Calculated properties

* amorphous ternary oxide containing indium and gallium in a mole ratio of 1 to 2, 13 O atoms (those within 4 Å of the defect) at interstitial H (charge -1; as H on metal; nearest metals Ga at 1.7 Å, In at 2.1 Å, Ga at 2.5 Å, Ga at 3.1 Å and Ga at 3.4 Å): r2SCAN (remark: not checked against measurements; a learned potential made the glass; usually not the lowest form at this charge; without the cell's charged background, about 0.2 eV higher per unit of positive charge) average defect-induced change in the initial-state O 1s binding energy of the same atoms -0.13 eV
* amorphous In-Ga-Zn oxide (In:Ga:Zn = 5:1:6), 12 O atoms (those within 4 Å of the defect) at an O vacancy (charge +2; the missing O was bonded to 4 Zn; nearest metals Zn at 2.0 Å, Zn at 2.1 Å, Zn at 2.1 Å, Zn at 2.3 Å and Ga at 3.3 Å): r2SCAN (remark: not checked against measurements; a learned potential made the glass; without the cell's charged background, about 0.2 eV higher per unit of positive charge) average defect-induced change in the initial-state O 1s binding energy of the same atoms 0.02 eV
* amorphous In-Ga-Zn oxide (In:Ga:Zn = 1:2:1), 11 O atoms (those within 4 Å of the defect) at an O vacancy (charge 0; the missing O was bonded to 1 In, 1 Ga and 1 Zn; nearest metals Ga at 1.6 Å, Zn at 1.8 Å, In at 2.5 Å, Zn at 3.2 Å and Ga at 3.3 Å): r2SCAN (remark: not checked against measurements; a learned potential made the glass) average defect-induced change in the initial-state O 1s binding energy of the same atoms 0.04 eV
* amorphous ternary oxide containing gallium and zinc in a mole ratio of 1 to 5, 11 O atoms (those within 4 Å of the defect) at an O vacancy (charge 0; the missing O was bonded to 4 Zn; nearest metals Zn at 1.5 Å, Zn at 1.7 Å, Zn at 2.4 Å, Zn at 2.9 Å and Zn at 3.0 Å): r2SCAN (remark: not checked against measurements; a learned potential made the glass; includes a lasting rearrangement of the glass) average defect-induced change in the initial-state O 1s binding energy of the same atoms 0.09 eV
* amorphous oxide with a metal composition of In:Ga:Zn = 1:3:2, 15 O atoms (those within 4 Å of the defect) at an O vacancy holding one H (charge -1; as H on metal; the missing O was bonded to 2 Ga and 1 Zn; nearest metals Ga at 1.6 Å, Zn at 1.7 Å, Ga at 1.9 Å, Ga at 2.9 Å and Zn at 3.4 Å): r2SCAN (remark: not checked against measurements; a learned potential made the glass; it may ionize in a larger cell; metals trap two of the electrons, and in HSE06 such forms are almost never as stable as charge +1; without the cell's charged background, about 0.2 eV higher per unit of positive charge) average defect-induced change in the initial-state O 1s binding energy of the same atoms -0.18 eV
* amorphous oxide with a metal composition of In:Ga:Zn = 2:3:1, 23 O atoms (those within 4 Å of the defect) at an O vacancy with one H 6.0 Å away (charge -1; as H on metal; the missing O was bonded to 1 In and 2 Ga; the metals nearest to the vacant site are In at 2.0 Å, Zn at 2.3 Å, Ga at 2.5 Å, Ga at 3.0 Å and In at 3.1 Å): r2SCAN (remark: not checked against measurements; a learned potential made the glass; it may ionize in a larger cell; metals trap two of the electrons, and in HSE06 such forms are almost never as stable as charge +1; without the cell's charged background, about 0.2 eV higher per unit of positive charge) average defect-induced change in the initial-state O 1s binding energy of the same atoms 0.02 eV
* amorphous oxide with a metal composition of In:Ga:Zn = 4:1:1, 16 O atoms (those within 4 Å of the defect) at an O vacancy with one H 2.9 Å away (charge -1; as H on metal; the missing O was bonded to 3 In and 1 Zn; the metals nearest to the vacant site are In at 1.9 Å, In at 2.1 Å, Zn at 2.2 Å, In at 2.2 Å and In at 3.6 Å): r2SCAN (remark: not checked against measurements; a learned potential made the glass; it may ionize in a larger cell; metals trap two of the electrons, and in HSE06 such forms are almost never as stable as charge +1; without the cell's charged background, about 0.2 eV higher per unit of positive charge) average defect-induced change in the initial-state O 1s binding energy of the same atoms -0.06 eV
* amorphous oxide with a metal composition of In:Ga:Zn = 5:1:3, 12 O atoms (those within 4 Å of the defect) at an O vacancy (charge +2; the missing O was bonded to 2 In and 2 Zn; nearest metals Zn at 2.4 Å, In at 2.6 Å, Zn at 2.6 Å, In at 2.7 Å and In at 3.3 Å): r2SCAN (remark: not checked against measurements; a learned potential made the glass; includes a lasting rearrangement of the glass; without the cell's charged background, about 0.2 eV higher per unit of positive charge) average defect-induced change in the initial-state O 1s binding energy of the same atoms 0.02 eV
* amorphous oxide with a metal composition of In:Ga:Zn = 3:1:1, 12 non-hydroxyl O atoms (those within 4 Å of the defect) at interstitial H (charge +1; as a hydroxyl; nearest metals In at 2.4 Å, Zn at 2.5 Å, Zn at 2.6 Å, In at 2.6 Å and In at 2.6 Å): r2SCAN (remark: not checked against measurements; a learned potential made the glass; without the cell's charged background, about 0.2 eV higher per unit of positive charge) average defect-induced change in the initial-state O 1s binding energy of the same atoms 0.14 eV
* low-density amorphous InGaZnO4 (5.24 g/cm³), 15 O atoms (those within 4 Å of the defect) at an O vacancy with one H 2.3 Å away (charge +1; as H on metal; the missing O was bonded to 1 In, 1 Ga and 1 Zn; the metals nearest to the vacant site are In at 2.1 Å, Zn at 2.4 Å, Ga at 3.3 Å, In at 3.5 Å and Zn at 3.7 Å): r2SCAN (remark: not checked against measurements; a learned potential made the glass; includes a lasting rearrangement of the glass; without the cell's charged background, about 0.2 eV higher per unit of positive charge) average defect-induced change in the initial-state O 1s binding energy of the same atoms -0.05 eV
* amorphous oxide with a metal composition of In:Ga:Zn = 2:1:1, 16 O atoms (those within 4 Å of the defect) at an O vacancy with one H 2.6 Å away (charge -1; as H on metal; the missing O was bonded to 1 In, 1 Ga and 2 Zn; the metals nearest to the vacant site are Ga at 1.6 Å, In at 1.7 Å, Zn at 2.2 Å, Zn at 2.3 Å and Zn at 3.6 Å): r2SCAN (remark: not checked against measurements; a learned potential made the glass; metals trap two of the electrons, and in HSE06 such forms are almost never as stable as charge +1; without the cell's charged background, about 0.2 eV higher per unit of positive charge) average defect-induced change in the initial-state O 1s binding energy of the same atoms -0.09 eV
* amorphous oxide with a metal composition of In:Ga:Zn = 1:1:4, 11 O atoms (those within 4 Å of the defect) at interstitial H (charge -1; as H on metal; nearest metals Zn at 1.6 Å, Zn at 1.7 Å, In at 2.9 Å, In at 2.9 Å and Zn at 3.0 Å): r2SCAN (remark: not checked against measurements; a learned potential made the glass; usually not the lowest form at this charge; without the cell's charged background, about 0.2 eV higher per unit of positive charge) average defect-induced change in the initial-state O 1s binding energy of the same atoms 0.03 eV
* amorphous ternary oxide containing indium and zinc in a mole ratio of 5 to 1, 102 O atoms, defect-free, quenched sample 6: r2SCAN (remark: not checked against measurements; a learned potential made the glass) initial-state ΔBE(O 1s), avg. of the 4 atoms bonded to 2 In + 1 Zn vs. avg. of all O -0.31 eV, initial-state ΔBE(O 1s), avg. of the 6 atoms bonded to 2 In + 2 Zn vs. avg. of all O -0.05 eV, initial-state O 1s core-electron binding energy (CEBE) relative to the mean of all O atoms, averaged across the 23 with bonds to 3 In -0.28 eV, initial-state ΔBE(O 1s), avg. of the 23 atoms bonded to 3 In + 1 Zn vs. avg. of all O 0.20 eV, initial-state O 1s core-electron binding energy (CEBE) relative to the mean of all O atoms, averaged across the 42 with bonds to 4 In 0.07 eV, initial-state ΔBE(O 1s), avg. of the 3 atoms bonded to 1 In + 3 Zn vs. avg. of all O 0.15 eV
* amorphous ternary oxide containing gallium and zinc in a mole ratio of 5 to 1, 12 non-hydroxyl O atoms (those within 4 Å of the defect) at interstitial H (charge -1; as a hydroxyl; nearest metals Ga at 2.4 Å, Ga at 2.6 Å, Ga at 2.7 Å, Zn at 3.0 Å and Ga at 3.2 Å): r2SCAN (remark: not checked against measurements; a learned potential made the glass; metals trap two of the electrons; without the cell's charged background, about 0.2 eV higher per unit of positive charge) average defect-induced change in the initial-state O 1s binding energy of the same atoms -0.13 eV
* amorphous Ga-Zn oxide (Ga:Zn = 2:1), 14 non-hydroxyl O atoms (those within 4 Å of the defect) at interstitial H (charge +1; as a hydroxyl; nearest metals Zn at 2.4 Å, Zn at 2.5 Å, Ga at 2.6 Å, Zn at 2.7 Å and Ga at 3.0 Å): r2SCAN (remark: not checked against measurements; a learned potential made the glass; includes a lasting rearrangement of the glass; without the cell's charged background, about 0.2 eV higher per unit of positive charge) average defect-induced change in the initial-state O 1s binding energy of the same atoms -0.01 eV
* amorphous ternary oxide containing indium and gallium in a mole ratio of 1 to 5, 10 O atoms (those within 4 Å of the defect) at an O vacancy (charge 0; the missing O was bonded to 3 Ga; nearest metals Ga at 1.5 Å, Ga at 1.6 Å, Ga at 2.3 Å, In at 3.5 Å and Ga at 3.7 Å): r2SCAN (remark: not checked against measurements; a learned potential made the glass) average defect-induced change in the initial-state O 1s binding energy of the same atoms -0.09 eV